DFT results

## Zn3Ga6Sn (Cmc21)
DFT (r2SCAN) results
avg. Bader vol. (Zn): 16.2 Å³
avg. Bader vol. (Ga): 18.8 Å³
avg. Bader vol. (Sn): 25.8 Å³

## CaBi<sub>2</sub>SnO<sub>8</sub> (Cmmm, #65)
DFT (r2SCAN) results
avg. Bader vol. (Ca): 11.1 Å³
avg. Bader vol. (Bi): 13.1 Å³
avg. Bader vol. (Sn): 10.1 Å³
avg. Bader vol. (O): 14.4 Å³

## Y<sub>2</sub>TiTaSi<sub>2</sub> (P-4m2, #115)
DFT (r2SCAN) results
avg. Bader vol. (Y): 17.1 Å³
avg. Bader vol. (Ti): 11.7 Å³
avg. Bader vol. (Ta): 20.5 Å³
avg. Bader vol. (Si): 28.6 Å³

## BiMgF<sub>5</sub> (C2/c, #15)
DFT (r2SCAN) results
avg. Bader vol. (Bi): 17.0 Å³
avg. Bader vol. (Mg): 4.5 Å³
avg. Bader vol. (F): 16.5 Å³